Computed values

We ran r2SCAN+rVV10 with HSE06 band edges on the 1L WSSe (Se side down)/NbS2 interface (remark: this method failed a lab check: a barrier's change between two contacts, against spectra) and found that its Schottky barrier Φn is 1.99 eV and its Schottky barrier Φp is -0.0629 eV.
When bct In(101) deposited on tetragonal AlInAs2(112) [zincblende (110)] is calculated with r2SCAN+rVV10 with HSE06 band edges (remark: this method failed a lab check: a barrier's change between two metals on one substrate), the Schottky barrier Φn is 0.749 eV and the Schottky barrier Φp is 0.649 eV.
We ran r2SCAN+rVV10 with HSE06 band edges on trigonal Sc2C(01-11) deposited on hexagonal GaN(10-10) (remark: this method failed a lab check: a barrier's change between two metals on one substrate) and found that its Schottky barrier Φn is 0.710 eV and its Schottky barrier Φp is 2.49 eV.
When monolayer ZrSe2 on PdBi2 is calculated with r2SCAN+rVV10 with HSE06 band edges (remark: this method failed a lab check: a barrier's change between two contacts, against spectra), the Schottky barrier Φn is 0.227 eV and the Schottky barrier Φp is 0.815 eV.
We ran r2SCAN+rVV10 with HSE06 band edges on cubic TaIr3(111) deposited on rhombohedral Al2O3(0001) (remark: this method failed a lab check: a barrier's change between two metals on one substrate) and found that its Schottky barrier Φn is 4.08 eV and its Schottky barrier Φp is 4.12 eV.
We ran r2SCAN+rVV10 with HSE06 band edges on oP10-CrB4(101) deposited on trigonal BaMg2As2(0001) (remark: this method failed a lab check: a barrier's change between two metals on one substrate) and found that its Schottky barrier Φn is 0.424 eV and its Schottky barrier Φp is 1.15 eV.
When Hf3Si2 on top of BP(001) is calculated with r2SCAN with HSE06 band edges (remark: this method failed a lab check: a barrier's change between two contacts on one III–V crystal; this method failed a lab check: a barrier's change between two nitrides or other such compounds on Si or Ge), the Schottky barrier Φn is 0.891 eV and the Schottky barrier Φp is 1.06 eV.
We ran r2SCAN+rVV10 with HSE06 band edges on the 1L WSSe (Se side down)/TiN(100) interface (remark: this method failed a lab check: a barrier's change between two contacts, against spectra) and found that its Schottky barrier Φn is 0.278 eV and its Schottky barrier Φp is 1.65 eV.
We ran r2SCAN+rVV10 with HSE06 band edges on R-3m Ti5Al2C3(0001) on P63mc AlN(10-10), fit 4 (remark: this method failed a lab check: a barrier's change between two metals on one substrate) and found that its Schottky barrier Φn is 2.34 eV and its Schottky barrier Φp is 3.30 eV.
When Pnma Co2Si(100) on Fm-3m CaTe(100) is calculated with r2SCAN+rVV10 with HSE06 band edges (remark: this method failed a lab check: a barrier's change between two metals on one substrate), the Schottky barrier Φn is 0.615 eV and the Schottky barrier Φp is 1.41 eV.
We ran r2SCAN+rVV10 with HSE06 band edges on MgCu2-type ScNi2(110) deposited on antiferroelectric PbZrO3(100) (remark: this method failed a lab check: a barrier's change between two metals on one substrate) and found that its Schottky barrier Φn is 0.225 eV and its Schottky barrier Φp is 3.31 eV.
When I4/mcm Cr5B3(101) on I-42d ZnSnP2(100) is calculated with r2SCAN+rVV10 with HSE06 band edges (remark: this method failed a lab check: a barrier's change between two metals on one substrate), the Schottky barrier Φn is 0.980 eV and the Schottky barrier Φp is 0.737 eV.